DFT results

With isotropic Eliashberg theory in r²SCAN, we obtain for BaPd<sub>5</sub> in No. 191 a r2SCAN superconducting transition temperature from isotropic Eliashberg theory including any spin-orbit correction of 0.1 K.